formula  space group  case  theory  modulus of rigidity [GPa]  Young's modulus [GPa]
Sc₂SnS  R3̄m, #166  -  DFT-PBE  31  82
EuCo2P2  I4/mmm  -  DFT-r2SCAN  51  128
CoGeO₃(OH)  P2₁, #4  non-spin-polarized  DFT-r2SCAN  154  377
SrCoIn₄Sn  P4/mmm, #123  non-spin-polarized  DFT-r2SCAN  27  70